An S atom (bonded to 2 Si and Ti of the surface) of reacted SF4 (split into S (on Si and Ti), 3 × F (on Ti) and F (on Si and Ti)) on bare C54-TiSi2(001) (coverage 0.64 per nm²) was studied in r²SCAN ΔSCF on r²SCAN+rVV10 geometries (remark: not checked against measurements; the thin slab distorts; the surface is metastable, as it has a lower form; other products may be lower), where its work-function-corrected S 2p3/2 binding energy shift vs. S with 4 bonded F neighbours in SF4 vapour (Φ of the adsorbate-free surface added) equals -11.50 eV, its initial-state S 2p3/2 binding energy shift (vs. S bound to 4 F in gaseous SF4, work function of the adsorbate-free surface added) equals -7.03 eV and its final-state (FS) term of the S 2p3/2 CLS (ref. S bound to 4 F in SF4 gas, adsorbate-free surface WF added) equals -4.47 eV.